Calculated properties

The {100}-microfaceted close-packed step (A step) on the (111) surface of Ni (space group Fm-3m, cubic) (non-reconstructed (335) vicinal slab, 1 ML step height, 7.8 Å terrace width) was studied in RPBE on rescaled PBEsol geometries (remark: such dipoles came out smaller than the few measured ones), where its step dipole per period along the edge (positive values lower the work function) equals 0.116 D.
W on In's site in InAl3As4 (space group P-43m) (an ordered alloy, with the pure elements as reservoirs) was studied in rev-vdW-DF2 with HSE06 band edges (remark: not checked against measurements), where its defect formation enthalpy with the Fermi energy at midgap equals 3.47 eV and its ground-state defect charge for EF − EV = Eg/2 equals 1 e.
An N atom (in C8H20N2OTa; bonded to C and Ta, and to Hf of the surface) of the adsorbed product of the step O-Ta(NtBu)(NEt2)2* + H2O → O-Ta(NtBu)(NEt2)(OH)* + HNEt2 (earlier: Ta(NtBu)(NEt2)3 binds at O-H and loses NEt2 as HNEt2) on (-111)-oriented monoclinic HfO2 after surface hydroxylation (2.3 × 10¹⁴ terminal and 2.3 × 10¹⁴ bridging OH groups/cm²) (surface concentration Γ = 0.76 nm⁻²) was studied in r²SCAN on r²SCAN+rVV10 geometries (remark: the product may have lower forms), where its ground-state Bader charge of N equals -1.38 e, its N Bader charge (core-hole state, incl. hole charge) equals -1.22 e and its increase in the adsorbate's Bader electron population with the core hole (an overestimate of the charge transfer) equals 0.31.
Within binary-encounter-Bethe (BEB) theory on G0W0 levels//ωB97X-D3(BJ), gaseous MnOCl2 (name: dichlorooxomanganese) (remark: not checked against measurements) is found to have a total electron-impact ionization cross section at 12 eV of 0.0315 Å², a total electron-impact ionization cross section at 15 eV of 1.15 Å², a total electron-impact ionization cross section at 20 eV of 3.69 Å², a total electron-impact ionization cross section at 30 eV of 7.13 Å², a total electron-impact ionization cross section at 50 eV of 10.2 Å² and a total electron-impact ionization cross section at 70 eV of 11.0 Å².
An N atom (in a molecule with no bond to the surface; bonded to N and C; accepting an H bond from O) of intact adsorbed benzotriazole on OH/H-terminated Si(100)-(2×1) (one of each per dimer, all OH on the same side of the dimer row) (surface concentration Γ = 0.85 nm⁻²) was studied in r²SCAN ΔSCF on r²SCAN+rVV10 geometries (remark: not checked against measurements; the surface is metastable, as it has a lower form), where its initial-state part of the N 1s shift (relative to N bonded to N and C in gaseous benzotriazole) equals 1.09 eV.
Within r²SCAN molecular dynamics, one impact of a neutral 50 eV Ar atom on bare Ru(0001) (incident along the normal, on a line that passes 1.49 Å from Ru at the top and 1.54 Å from Ru at the top, slab at 0 K, at the moment of the greatest force on the projectile) (remark: one trajectory, not a mean) is found to have a force acting on the projectile of 28.4 eV/Å, a distance between the projectile and the nearest Ru atom of 1.65 Å, a depth z of the projectile (z = 0 at the topmost host atom, z > 0 below) of -0.59 Å and a projectile kinetic energy of 27.41 eV.
A recoiling Ga atom in GaN (space group P63mc) (wurtzite structure, bonded to 4 N, 192-atom cell at 0 K, kicked along [-0.52 1 -0.48 0.13], 41° from pointing at a bonded neighbour, on a line that passes 0.5 Å from the Ga atom 3.2 Å ahead, one trajectory after a recoil of 46.9 eV) was studied in r²SCAN molecular dynamics, where its E_kin of the PKA at 5.93 fs equals 42.74 eV, its E_kin of the PKA at 7.94 fs equals 39.97 eV, its E_kin of the PKA at 12.11 fs equals 34.48 eV, its E_kin of the PKA at 17.77 fs equals 22.67 eV, its E_kin of the PKA at 26.19 fs equals 9.49 eV and its E_kin of the PKA at 39.23 fs equals 5.23 eV.
Ti on Al's site next to interstitial H in wurtzite AlN (space group P63mc) (net spin 0 μB at charge +2 and 1 μB at charge +1, in a metastable form at charge +2) was studied in HSE (remark: one charge is never the lowest (negative U); the pair isn't bound at some charges; such values missed their lab check), where its PL FWHM (0 K, electron capture, initial charge +2) equals 0.61 eV and its spectral width of the emission at T = 0 K (h⁺ capture, initial q = +1) equals 0.59 eV.